Task: estimate the PBEsol+SOC result for UPd2Al3 (space group P6/mmm) (remark: not the ground state).
Answer: magnetization M 0.27 μB/atom

Q: What does r²SCAN+rVV10 give for SrMnIn3 (space group Pm-3m) (+2% [001] uniaxial strain, lateral dimensions fixed)?
A: The magnetization M is 0.00 μB/atom.

Q: What does DFT (LDA) give for Co4CuIn (space group F-43m) (spins parallel)?
A: The magnetization M is 1.00 μB/atom.

Task: estimate the OFR2 result for PdNi2 (space group C2/m).
Answer: magnetization M 0.58 μB/atom

Task: estimate the hybrid DFT (HSE06) result for Fe5Ir (space group Amm2) (remark: doubtful).
Answer: magnetization M 2.48 μB/atom

Task: estimate the hybrid DFT (HSE06) result for Mn3P (space group P6322) (remark: not the ground state).
Answer: magnetization M 2.33 μB/atom

Q: What does DD-r²SCANH give for Ca2MnO3 (space group Immm) (uniaxial strain ε = +3.6% along [010])?
A: The magnetization M is 0.00 μB/atom.

Q: What does hybrid DFT (HSE06) give for Na2AuCoO4 (space group Pm) (at 8 gigapascals)?
A: The magnetization M is 0.00 μB/atom.

Q: What does DFT-PBEsol give for Mg4Ce2PtCu (space group Amm2) (shear strain of +3.38% between the [100] and [010] directions)?
A: The magnetization M is 0.21 μB/atom.

Q: What does DFT-PBEsol give for chromium diarsenide (CrAs2) (space group Pnnm) (parallel spin alignment)?
A: The magnetization M is 0.67 μB/atom.

Q: What does DFT-PBEsol give for Li5MnPt6 (space group Immm) (remark: not the ground state)?
A: The magnetization M is 0.32 μB/atom.

Q: What does OFR2 give for FePt2Ga (space group I4/mmm) (uniaxial strain ε = -2% along [001])?
A: The magnetization M is 0.83 μB/atom.

Q: What does BEEF-vdW give for FeNi4Zn3 (space group P4/mmm) (under biaxial strain of +2% in the (001) plane, other dimensions fixed)?
A: The magnetization M is 0.45 μB/atom.

Q: What does rev-vdW-DF2 give for HoSCl (space group Pmmn) (uniaxial strain ε = -0.75% along [001])?
A: The magnetization M is 1.33 μB/atom.

Task: estimate the hybrid DFT (HSE06) result for Mg2Al2FeS6 (space group C2/m).
Answer: magnetization M 0.36 μB/atom

Task: estimate the DFT (r2SCAN) result for FeCoSn4 (space group I422).
Answer: magnetization M 0.50 μB/atom

Q: What does hybrid DFT (HSE06) give for CaMnSb2 (space group P4/nmm)?
A: The magnetization M is 0.00 μB/atom.

Task: estimate the BEEF-vdW result for Cr2AgSe4 (space group Fd-3m) (↑↑↓↓ spin order).
Answer: magnetization M 0.00 μB/atom

Task: estimate the DFT (r2SCAN) result for Co8Fe4SnSi3 (space group Pm-3m).
Answer: magnetization M 1.50 μB/atom

Q: What does HSEsol give for Fe6Co (space group R-3m) (at 1.5 GPa)?
A: The magnetization M is 2.62 μB/atom.

Q: What does DFT-PBEsol give for Ti2Co3Al (space group Cmmm)?
A: The magnetization M is 0.28 μB/atom.

Q: What does hybrid DFT (HSE06) give for CsCrSO6 (space group P312) (↑↑↓)?
A: The magnetization M is 0.04 μB/atom.

Task: estimate the DFT-PBEsol result for Fe4CoPd2Ni (space group I4/mmm) (under biaxial strain of +2.4% in the (001) plane, other dimensions fixed).
Answer: magnetization M 1.75 μB/atom

Task: estimate the vdW-DF-cx result for sodium hexafluoroiridate(IV) (Na2IrF6) (space group P-31m).
Answer: magnetization M 0.11 μB/atom

Task: estimate the DFT-PBEsol result for EuAuP (space group I-4m2).
Answer: magnetization M 2.30 μB/atom

Q: What does PBEsol+SOC give for C18H19F2FeN6O3S2 (space group Cc)?
A: The magnetization M is 0.02 μB/atom.

Q: What does SCAN+rVV10 give for Li14Mn2O9 (space group P-3) (under biaxial strain of +3% in the (0001) plane, other dimensions fixed)?
A: The magnetization M is 0.40 μB/atom.

Task: estimate the BEEF-vdW result for manganese ditelluride (MnTe2) (space group C2/m).
Answer: magnetization M 1.01 μB/atom

Task: estimate the PBEsol+SOC result for NbCo2 (space group P63/mmc) (+1.6% isotropic strain within the (0001) plane).
Answer: magnetization M 0.33 μB/atom

Q: What does hybrid DFT (HSE06) give for CrAu2 (space group I4/mmm) (uniaxial strain ε = +1.2% along [001])?
A: The magnetization M is 0.00 μB/atom.

Q: What does DFT (r2SCAN) give for CoAu2CuBi2 (space group C2/m)?
A: The magnetization M is 0.01 μB/atom.

Task: estimate the DFT-PBEsol result for HoSI (space group Pmmn).
Answer: magnetization M 1.33 μB/atom